Simulation summary

| crystal | case | method | remark | ¹¹⁵In NQCC (C_Q) [MHz] | EFG asymmetry parameter η |
|---|---|---|---|---|---|
| non-crystalline InGaZnO<sub>4</sub> formed by cooling at 3 kelvin per picosecond | In atom (bonded to 4 O; to 5 O without the defect; 2.29 Å from the defect) at an O vacancy (charge +2; the missing O was bonded to 3 In; nearest metals In at 2.2 Å, In at 2.3 Å, In at 2.4 Å, Zn at 2.8 Å and Ga at 3.4 Å) | DFT-r2SCAN | such values missed their lab check, which had only other elements; a learned potential made the glass; includes a lasting rearrangement of the glass; the sign means little, as η is near 1 | 190 | 0.96 |